compound	space group	case	method	result
Al5Cu2Ni2Co	#99	-	PET-OMat-S (machine-learned potential)	elastic stiffness coefficient c44 101.8 GPa; Poisson's ratio (Voigt–Reuss–Hill average) 0.326
ZrGe2N4	#9	Sn_{Zr} defect, 1-in-4 replacement	AM05	computed largest gap near E_F 1.349 eV; computed occupied-unoccupied gap 1.349 eV
(100) AlAg surface	#12	8.2-Å-thick slab	GGA-PBEsol	surface energy γ 1.21 J m⁻²
periclase (magnesium oxide)	-	-	HSE	50th-percentile optical transition energy 13.55 eV